Calculated properties

At the DFT-r2SCAN level, the (010) surface of Ir2NiCu2Al5 in Amm2 (6.3 Å film) shows an E_vac − E_F of 4.79 eV.